| Formula | Case | Theory | Remark | Ionization potential (IP) [eV] |
|---|---|---|---|---|
| InScSTe$_{2}$ | free-standing 2D crystal | HSE | doubtful | 5.30 |
| Hf$_{3}$TiSe$_{8}$ | free-standing 2D crystal | GGA-PBEsol | - | 5.28 |
| TiBr$_{2}$ | free-standing 2D crystal, +2.4% uniaxial strain along a shortest lattice vector | PBEsol+SOC | - | 4.36 |
| W$_{2}$S$_{3}$Se | free-standing 2D crystal, +1% uniaxial strain along a shortest lattice vector | HSE | doubtful | 5.76 |